Simulation summary

Within hybrid DFT (HSE06), the (100) surface of BaMoO4 (P21/m) (13.8 Å film) is found to have a surface formation energy of 0.34 J/m².

Within DFT (PBEsol), C incorporated on the P sublattice (C_P) in tetragonal FeHf4P (P4/mcc) (1 in every 4 substituted) is found to have a ΔE_sub of 2.92 eV.

Within MGGAC, L21 AlNi2Ta is found to have a density of states within about 0.2 eV of the Fermi energy of 0.537 states/eV per atom and a mean carrier speed at the Fermi energy of 3.707 10⁵ m/s.

Within LAK, TiNbV4 (F-43m) is found to have a density of states within about 0.4 eV of the Fermi energy of 1.740 states/eV per atom.

Within hybrid DFT (HSE06), the (11-20) surface of TiNbCAs (P-3m1) (6.5 Å film) is found to have a density of states within about 0.2 eV of the Fermi energy of 0.298 states/eV per atom.

A (100)-oriented slab of AlMn2Si (film thickness ~8 Å, plane indexed on the ordered lattice) was studied in DFT (LDA), where its magnetic moment equals 1.09 Bohr magnetons per atom.

monoclinic AlGa5P4As2 (Pm) was studied in DFT (PBEsol), where its GH equals 48.47 GPa, its VRH Young's modulus equals 120.9 GPa, its Voigt-Reuss-Hill Poisson ratio ν_VRH equals 0.247 and its empirical-model Hv equals 7.319 GPa.

A (110)-oriented slab of InAgLaSr (thickness: approx. 8 Å) was studied in hybrid DFT (HSE06), where its density of states within about 0.2 eV of the Fermi energy equals 0.626 states/eV per atom.